{"compound": "Li2ZnSnS4", "space_group": "I-4", "method": "r2SCAN", "cell volume per atom [Å³/atom]": 21}
{"compound": "trigonal CoGa15Si16O48", "space_group": "#157", "method": "r2SCAN", "cell volume per atom [Å³/atom]": 11}